LaFe2Al8 [Pbam], (100) surface, top layer Al, then 2 Al; r²SCAN; μ_loc (topmost Fe atoms) 2.13 Bohr magnetons
YbF3 [Pnma], (001) surface, ending in 2 F over F; r²SCAN; μ_loc (topmost Yb atoms) 0.96 Bohr magnetons
CuIrO4 [Cmmm], (010) surface, top layer O, then CuIrO2; r²SCAN; μ_loc (topmost Cu atoms) 0.34 Bohr magnetons; μ_loc (topmost Ir atoms) 0.23 Bohr magnetons
CaMnTeO6 [P312], (0001) surface, top layer half a plane of Ca, then 3 O; r2SCAN+U; μ_loc (topmost Mn atoms) 2.57 Bohr magnetons
Ni3Pt5 [P4/mmm], (100) surface, top layer half a plane of Ni2Pt2, then NiPt3; r²SCAN; μ_loc (topmost Ni atoms) 1.12 Bohr magnetons; μ_loc (topmost Pt atoms) 0.15 Bohr magnetons
NiTa3S6 [P6322], (10-10) surface, ending in NiTa2S4 over Ta2S4; r²SCAN; μ_loc (topmost Ni atoms) 0.62 Bohr magnetons
Ba2YFe3O8 [P4/mmm], (101) surface, ending in half a plane of O over O and BaFe; r2SCAN+U; μ_loc (topmost Fe atoms) 3.62 Bohr magnetons
Fe3Co4Si [I4/mmm], (114) surface, top layer Fe3Co4Si, then Fe3Co4Si; r²SCAN; μ_loc (topmost Co atoms) 1.74 Bohr magnetons; μ_loc (topmost Fe atoms) 3.15 Bohr magnetons